CoTe6O13 (space group P-1, no. 2)
functional: r2SCAN+U
rms displacement u_rms of O along [100] at T = 298 K: 0.106 Å
r.m.s. amplitude of vibration of oxygen parallel to the b axis at 298 K: 0.106 Å
O c-axis RMS displacement at 298 K: 0.107 Å

Sc2TeS2 (space group Immm, no. 71), calculated at 600 K
functional: r2SCAN+rVV10
κ_L along a in a single 100 nm grain: 2.4 W/m·K
single-grain lattice thermal conductivity κ_l (b axis, 100 nm grain): 2.8 W/m·K
lattice thermal conductivity along the c axis within a single 100 nm grain: 1.5 W/m·K

Cu2InAlSe4 (space group I-42m, no. 121)
functional: r2SCAN meta-GGA
specific heat capacity at constant volume c_V (T = 298 K): 0.320 kJ/(kg K)

Ba2Sc2O5 (space group Pnma, no. 62)
functional: r2SCAN meta-GGA
average on-site IFC (Ba): 120 N/m
average on-site IFC (Sc): 276 N/m
average on-site IFC (O): 142 N/m